[r2SCANh] Sr2ZnO3 [Imm2]: theoretical band gap = 2.58 eV
[MACE-MPA-0 (machine-learned potential)] NaBaLaI6 [P3]: min. optical phonon freq. at Γ (imag. as negative) = 45.18 1/cm
[r2SCAN meta-GGA] GeSi7 [I-42m]: theoretical band gap = 0.69 eV
[HSE06 hybrid DFT] K4ZnSb2 [R-3m], biaxially strained by -2% in the (10-10) plane: theoretical band gap = 1.47 eV